Calculated properties

[CCSD(T)//ωB97X-D3(BJ)] gas-phase dissociative electron attachment e⁻ + InMe(iBu) → In(iBu) + CH3⁻ (remark: not checked against measurements): thermochemical onset at 0 K = 1.04 eV
[r2SCAN on r2SCAN+rVV10 geometries] pristine iridium (111) substrate, O atom (bonded to H, and to 2 Ir of the surface) of intact adsorbed OH, adsorbate coverage of 0.98 per nm²: Bader charge on O in the ground state = -1.01 e, Bader charge on O in the core-hole state, including the charge of the hole = -0.83 e, change in adsorbate Bader electron population from the ground state to the core-hole state (overestimates electron transfer) = 0.60
[LDA] Ga-substituted wurtzite Al₀.₇₅Sc₀.₂₅N (16.7% cation-site substitution), (0001) film, -2% biaxial strain, Al₂₈Sc₁₂Ga₈N₄₈ SQS cell, homogeneous polarization switching via the h-BN-like structure (remark: the same calculation in r2SCAN+rVV10 missed its lab check; real films switch at far lower fields): ideal coercive field from the steepest point of the switching energy profile, forward = 35.6 MV/cm, theoretical intrinsic coercivity from the steepest slope of the polarization-reversal path, backward = 35.7 MV/cm
[LDA] polar orthorhombic (Pca21) HfO2 with Al on 3.12% of the cation sites and Nb on 3.12% of the cation sites, stress-free, one quasi-random Hf30AlNbO64 cell, uniform polarization reversal with the polar and spacer layers swapping roles (remark: not checked against measurements): polarisation switching barrier = 107.8 meV per formula unit, energy difference between the reversed and initial states at fixed dopant positions = -1.7 meV per formula unit, spontaneous polarisation along c, taken as half the switched charge = 55.1 μC/cm²
[HSE06] ferroelectric lithium metatantalate (R3c), As_Li center (remark: this charge state isn't settled): nearest-neighbor As-O distance (charge state +4) = 1.81 Å, As off-site displacement, q = +4 = 0.27 Å, nearest-neighbor As-O distance (charge state +2) = 1.93 Å, As off-site displacement, q = +2 = 0.22 Å
[ωB97M-V//PBE0-D3(BJ)] gas-phase reaction OCHNCO → NHCO + CO (remark: not checked against measurements): ΔH_rxn at 298 K = -5.9 kJ mol⁻¹
[r2SCAN+rVV10] NdScO₃ perovskite, fully relaxed, space group Pnma (remark: not checked against measurements): CN_eff(Sc) = 6, largest deviation of Sc from its ideal lattice site = 0.00 Å, largest deviation of O from its ideal lattice site = 0.64 Å
[transition-state theory on ωB97M-V//r2SCAN+rVV10] amorphous SiO₂ with 4.1 OH/nm², Mo(C6H6)2 adsorbed on a full inhibitor layer of (dimethylamino)trimethylsilane (bound by SiMe3(NMe2) + H* → SiC3H9* + C2H7N; 2.8 per nm²), 1.45 nm² supercell (remark: not checked against measurements; a structure isn't fully relaxed; one patch of a glass that a learned potential made; the slab has a lower form; with estimated vibrations): molecular desorption activation energy from the local Arrhenius slope at 250 °C = 0.61 eV, log10[k_des,mol (s⁻¹)] at 150 °C = 9.2, log10[k_des,mol (s⁻¹)] at 250 °C = 10.6, log10[k_des,mol (s⁻¹)] at 350 °C = 11.5
[r2SCAN-D4//ωB97X-D3(BJ)] gas-phase dissociative ionization e⁻ + Al(tBu)2 → Al(tBu)⁺ + tBu + 2 e⁻ (remark: not checked against measurements): thermochemical onset at 0 K = 8.15 eV
[scalar-relativistic r2SCAN] system of two uncharged Y atoms in free space, spin treatment: unrestricted, state: lowest found: net number of unpaired spins at a separation of 1.3 Å = 4, net number of unpaired spins at a separation of 1.4 Å = 4, net number of unpaired spins at a separation of 1.5 Å = 4, net number of unpaired spins at a separation of 1.6 Å = 4, net number of unpaired spins at a separation of 1.8 Å = 4, net number of unpaired spins at a separation of 2 Å = 0.00
[HSE06 on r2SCAN geometries] In-Ga-Zn oxide (amorphous, 1:3:6 metal atomic ratio), O atom (bonded to 1 In and 3 Zn; to 4 Zn without the defect; 3.83 Å from the defect) at an O vacancy holding two H (charge +2; as one H on metal and a hydroxyl; the missing O was bonded to 1 Ga and 3 Zn; nearest metals Ga at 1.8 Å, Zn at 2.1 Å, Zn at 2.3 Å, Zn at 2.8 Å and Zn at 3.3 Å) (remark: such values missed their lab check; a learned potential made the glass; the structure isn't a minimum in HSE06; the sign means little, as η is near 1): oxygen-17 quadrupolar coupling C_Q = 2.18 MHz
[harmonic transition-state theory on rev-vdW-DF2] the reaction SiI2N(C(CH3)(NCH3))(CH3)* → SiIN(C(CH3)(NCH3))(CH3)* + I* on Si-terminated NiSi2(111) (remark: this method missed its lab check on barriers; no saddle was found on the path): log10 k_fwd (s⁻¹) at 200 °C = 13.0, log10 k_fwd (s⁻¹) at 300 °C = 13.1, log10 k_fwd (s⁻¹) at 400 °C = 13.1, log10(k_rev/s⁻¹) at 300 °C, per site at unit coverages = 9.5